DFT results

Ti2SbS [R3m, rhombohedral] was studied in HSE12, where its density of states within about 0.4 eV of the Fermi level equals 0.447 states/eV per atom.
Within optPBE-vdW, the neutral copper self-interstitial (Cu_i) in MnCuTe2 [P-4m2, tetragonal] (32-atom simulation cell) is found to have a density of states within about 0.4 eV of the Fermi level of 0.403 states/eV per atom, a spin polarisation near the Fermi level of 75.32 %, a net spin moment of the cell of 33 μB and a largest spin moment on one atom of 3.934 μB.